formula & symmetry & system & functional & remark & result \\
\hline
orthorhombic ZnSiN2 & Pna21 & (100) surface, ending in N over ZnSi, N and N & DFT-r2SCAN & - & occupied surface-state energy referenced to the valence band top 0.79 eV; energy of the lowest unoccupied surface state below the CBM 0.59 eV; direction-averaged surface stress (tensile positive) -1.3 N/m \\
BaGa4O7 & P63/m & (10-11) surface, ending in O over O and Ga & DFT-r2SCAN & - & occupied surface-state energy referenced to the valence band top 0.72 eV; energy of the lowest unoccupied surface state below the CBM 0.21 eV; direction-averaged surface stress (tensile positive) 0.6 N/m \\
ZnAlON(110) surface & Pmc2$_{1}$, no. 26 & outermost layer ZnAlON, subsurface ZnAlON & DFT-r2SCAN & - & occupied surface-state energy referenced to the valence band top 0.55 eV; energy of the lowest unoccupied surface state below the CBM 0.14 eV; direction-averaged surface stress (tensile positive) -1.4 N/m \\
CaGe2O5 & P-1 & (010) surface, ending in O over CaGeO & DFT-r2SCAN & - & occupied surface-state energy referenced to the valence band top 1.53 eV; direction-averaged surface stress (tensile positive) -1.9 N/m \\
alpha-chromic oxide(0001) surface & - & outermost layer Cr, subsurface 3 O & r2SCAN+U & - & occupied surface-state energy referenced to the valence band top 0.41 eV; energy of the lowest unoccupied surface state below the CBM 0.75 eV; direction-averaged surface stress (tensile positive) -1.0 N/m \\
BaNdSn$_{2}$S$_{6}$(010) surface & Pmc2$_{1}$, no. 26 & outermost layer S, subsurface S and Ba & DFT-r2SCAN & 4f levels left out & occupied surface-state energy referenced to the valence band top 0.11 eV; direction-averaged surface stress (tensile positive) 0.6 N/m \\
BaAgSeF(101) surface & P4/nmm, no. 129 & outermost layer Se, subsurface AgF & DFT-r2SCAN & - & occupied surface-state energy referenced to the valence band top 0.51 eV; direction-averaged surface stress (tensile positive) 0.2 N/m \\
Hf$_{3}$O$_{3}$N$_{2}$(100) surface & Cmcm, no. 63 & outermost layer Hf$_{3}$O$_{3}$N$_{2}$, subsurface Hf$_{3}$O$_{3}$N$_{2}$ & DFT-r2SCAN & - & occupied surface-state energy referenced to the valence band top 0.41 eV; direction-averaged surface stress (tensile positive) 1.9 N/m \\
BaMg$_{2}$FeH$_{8}$(10-10) surface & P-3m1, no. 164 & outermost layer MgH$_{2}$, subsurface 2 H & DFT-r2SCAN & - & occupied surface-state energy referenced to the valence band top 0.15 eV; direction-averaged surface stress (tensile positive) 0.8 N/m \\
CaMgGe2O6 & C2/c & (010) surface, ending in 2 O over Ca & DFT-r2SCAN & - & occupied surface-state energy referenced to the valence band top 0.49 eV; direction-averaged surface stress (tensile positive) 0.9 N/m \\
Ba$_{2}$MgBi$_{2}$(100) surface & Cmc2$_{1}$, no. 36 & outermost layer Ba$_{2}$MgBi$_{2}$, subsurface Ba$_{2}$MgBi$_{2}$ & r2SCAN+rVV10 & - & occupied surface-state energy referenced to the valence band top 0.10 eV; direction-averaged surface stress (tensile positive) 0.1 N/m \\
BaZrSi$_{2}$O$_{7}$(010) surface & P2$_{1}$/c, no. 14 & outermost layer Zr, subsurface Ba & DFT-r2SCAN & - & occupied surface-state energy referenced to the valence band top 0.54 eV; energy of the lowest unoccupied surface state below the CBM 1.83 eV; direction-averaged surface stress (tensile positive) 0.5 N/m \\
uranyl selenite (UO$_{2}$(SeO$_{3}$)) & P2$_{1}$/m, no. 11 & (101) face, outermost layer 2 O, subsurface 2 O and O & r2SCAN+rVV10 & - & occupied surface-state energy referenced to the valence band top 0.12 eV; direction-averaged surface stress (tensile positive) 0.4 N/m \\
MgPdF$_{6}$(0001) surface & R-3, no. 148 & outermost layer a half-occupied layer of Mg, subsurface 3 F & DFT-r2SCAN & - & occupied surface-state energy referenced to the valence band top 1.25 eV; direction-averaged surface stress (tensile positive) -0.9 N/m \\
β-dimagnesium diphosphate(11-1) surface & C2/m, no. 12 & outermost layer a half-occupied layer of O, subsurface a half-occupied layer of O and P & DFT-r2SCAN & - & occupied surface-state energy referenced to the valence band top 1.30 eV; energy of the lowest unoccupied surface state below the CBM 0.25 eV; direction-averaged surface stress (tensile positive) 2.0 N/m \\
C26H20N4O18Tb2 & P-1 & (10-1) surface, ending in H (out of CH) over 2 H (out of CH2O), O, half a plane of C2H2O2, CO (out of CH2O), C (out of CH) and C2H & r2SCAN+rVV10 & 4f levels left out & occupied surface-state energy referenced to the valence band top 0.35 eV; direction-averaged surface stress (tensile positive) 0.1 N/m \\
strontium metaborate (SrB$_{2}$O$_{4}$) & Pbcn, no. 60 & (010) face, outermost layer 2 O, subsurface 2 B & DFT-r2SCAN & - & occupied surface-state energy referenced to the valence band top 0.55 eV; direction-averaged surface stress (tensile positive) 0.6 N/m \\
rock-salt strontium monoxide(210) surface & - & outermost layer SrO, subsurface SrO & DFT-r2SCAN & - & occupied surface-state energy referenced to the valence band top 0.29 eV; energy of the lowest unoccupied surface state below the CBM 0.71 eV; direction-averaged surface stress (tensile positive) 0.6 N/m \\
WTeO6 & R-3 & (01-12) surface, ending in half a plane of O over 2 O and WTe & DFT-r2SCAN & - & occupied surface-state energy referenced to the valence band top 0.14 eV; energy of the lowest unoccupied surface state below the CBM 0.56 eV; direction-averaged surface stress (tensile positive) 1.0 N/m \\
ZnGa2SiAs4 & I-42m & (101) surface, ending in half a plane of Zn over As & DFT-r2SCAN & - & occupied surface-state energy referenced to the valence band top 0.33 eV; direction-averaged surface stress (tensile positive) 0.1 N/m \\
lutetium dititanate (Lu$_{2}$Ti$_{2}$O$_{7}$) & C2/m, no. 12 & (110) face, outermost layer O, subsurface O and Lu & DFT-r2SCAN & - & occupied surface-state energy referenced to the valence band top 0.46 eV; direction-averaged surface stress (tensile positive) 1.5 N/m \\
Bi$_{2}$TeO$_{6}$(131) surface & Cmce, no. 64 & outermost layer 2 O, subsurface 3 O & DFT-r2SCAN & - & occupied surface-state energy referenced to the valence band top 0.20 eV; direction-averaged surface stress (tensile positive) 0.6 N/m \\
lanthanum oxytelluride (La$_{2}$O$_{2}$Te) & I4/mmm, no. 139 & (101) face, outermost layer a half-occupied layer of Te, subsurface O & DFT-r2SCAN & - & occupied surface-state energy referenced to the valence band top 0.34 eV; direction-averaged surface stress (tensile positive) 0.3 N/m \\
bixbyite indium sesquioxide(201) surface & Ia-3, no. 206 & outermost layer a half-occupied layer of O, subsurface O (out of InO$_{2}$), In, InO (out of InO$_{2}$), a half-occupied layer of O and O & DFT-r2SCAN & - & occupied surface-state energy referenced to the valence band top 0.44 eV; direction-averaged surface stress (tensile positive) -0.1 N/m \\